Calculated properties

compound	symmetry	case	method	quadrupole coupling constant e²qQ/h of ⁴³Ca [MHz]	integrated spin magnetization in the atom's Voronoi volume [electrons]
cubic Y2O3	Ia-3	Ca on Y's site next to a vacancy of O, charge 0, spin 1/2, on the Y site with 6 O at a mean 2.28 Å, about C1 symmetry, nucleus: Ca with 5 O at 2.27 to 2.36 Å, part of the defect, 4.22 Å from the atom with the most spin	r²SCAN on HSE06 geometries	-4.71	0.138
wurtzite AlN	No. 186	Be_Al–Ca_Al pair, charge -1, spin 1/2, about C1 symmetry, nucleus: Ca with 5 N at 2.18 to 2.92 Å, part of the defect, 2.21 Å from the atom with the most spin	PBEsol on HSE06 geometries	-2.16	0.050